First-principles data

Within DFT-PBEsol, Ga7N5As2 in R3m is found to have a theoretical bandgap energy of 0.00 eV. Within hybrid DFT (HSE06), AgCuGa2Te3S in Cm is found to have a theoretical bandgap energy of 0.61 eV. the hafnium niobium nitride HfNb2N in P4/nmm, No. 129 was studied in OFR2, where its density of states within about 0.2 eV of the Fermi energy equals 0.809 states/eV per atom. Within hybrid DFT (HSE06), MgHgZn2Te4 in P-4m2 is found to have a theoretical bandgap energy of 1.59 eV. SrGeO2 in Pmmn, No. 59 was studied in r2SCAN+rVV10, where its ΔHf equals -2.28 eV atom⁻¹. KVOBr3Cl in P1, No. 1 (-0.75% biaxial strain in the (001) plane) was studied in DFT-PBEsol (remark: without LO-TO splitting), where its highest optical phonon frequency at Γ equals 944 1/cm. Within HSE03, La6Al2O in Fm-3m is found to have a Poisson's ratio (Hill) of 0.248, an isotropic aggregate VP of 3.753 km s⁻¹, a transverse elastic wave velocity in the polycrystal of 2.174 km s⁻¹ and a Debye characteristic temperature from elastic data of 233.3 K. Within MACE-MPA-0 (machine-learned potential), Na2CaSiSe4 in I-42m, No. 121 (remark: without LO-TO splitting) is found to have a highest optical phonon frequency at Γ of 380 1/cm. SrCdO2 in P3121 was studied in MACE-MPA-0 (machine-learned potential), where its compression modulus equals 74 GPa. In3GaP2Sb2 in C2, No. 5 (+1% biaxial strain in the (100) plane) was studied in DFT-PBEsol, where its cell volume per atom equals 28.3 Å^3/atom. the barium selenide BaSe3 in P4/mbm, No. 127 was studied in rev-vdW-DF2, where its ΔHf equals -1.06 eV atom⁻¹. Ag8TeF6 in R-3, No. 148 was studied in SevenNet-0 (machine-learned potential), where its ΔHf equals -0.85 eV atom⁻¹. YZr2N3 in P-3m1 was studied in PET-OMat-S (machine-learned potential) (remark: without LO-TO splitting), where its highest optical phonon frequency at Γ equals 475 1/cm. Sn2TiS3Se3 in R3, No. 146 was studied in DFT-PBEsol (remark: doubtful: it includes the strain energy of another functional's geometry), where its ΔHf equals -0.59 eV atom⁻¹. Within PET-OMAD-S (machine-learned potential), the scandium zinc aluminum oxide ScZnAlO4 in R3m, No. 160 (remark: without LO-TO splitting) is found to have a highest optical phonon frequency at Γ of 685 1/cm. Within optB88-vdW, the lanthanum yttrium rhodium germanide LaYRhGe in Amm2, No. 38 is found to have a density of states within about 0.2 eV of the Fermi energy of 0.737 states/eV per atom and a ⟨vF⟩ of 2.994 10⁵ m/s.